Crystal & Symmetry & Case & Functional & Remark & Highest optical phonon frequency at Γ [cm-1] \\
\hline
MgZnSiO$_4$ & I2$_1$2$_1$2$_1$ & - & rigid-ion Morse (force field) & without LO-TO splitting & 901 \\
Hg$_2$SSe & P3m1 & -2.25% biaxial strain in the (0001) plane & PET-OMat-S (machine-learned potential) & without LO-TO splitting & 233 \\